First-principles data

Within r2SCAN-L, pyrochlore Lu2V2O7 (spins ferromagnetic) is found to have a computed electronic band gap of 0.00 eV. Within HISS, Ti6C in No. 162 is found to have a C33 of 325.7 GPa, a C44 of 99.39 GPa, a VRH Poisson's ratio of 0.222, an isotropic aggregate V_P of 8.013 km s⁻¹, a transverse wave speed c_T in a polycrystalline solid of 4.792 km s⁻¹ and a Debye temperature derived from elastic moduli of 633.3 K. Cu2Al3 in No. 164 was studied in hybrid DFT (HSE06), where its electronic DOS in a window of about ±0.2 eV centered on the Fermi energy equals 0.182 states/eV per atom. HgHO in No. 12 was studied in r2SCANh, where its computed electronic band gap equals 0.68 eV. Sn2BiSbSe2S3 in No. 8 was studied in SG4, where its formation energy per atom equals -0.33 eV/atom. Y2NbVO8 in I-4m2 (+0.5% biaxial strain in the (110) plane) was studied in hybrid DFT (HSE06), where its computed minimum direct energy gap equals 5.015 eV, its strain energy E_s equals 0.325 meV per atom and its mean in-plane stress (negative in compression) equals 0.910 GPa. Within EAM (force field), Al2Cu in No. 141 is found to have a ΔE relative to I4/mcm of 49.88 meV per atom. YFeO3 in No. 74 was studied in DFT (r2SCAN), where its net spin moment equals 0.99 μB per atom. Within DFT (PBEsol), Cr2Co3 in No. 139 (at 5 GPa) is found to have a change in cell volume of -1.675 %. Within AM05, AgPd5AlGa in No. 107 is found to have a computed electronic band gap of 0.00 eV. Ca2MnI6 in R-3 was studied in rev-vdW-DF2, where its volume per atom equals 37.5 Å3/atom. AgCu3 in P4/nmm was studied in WC, where its volume per atom equals 12.9 Å3/atom.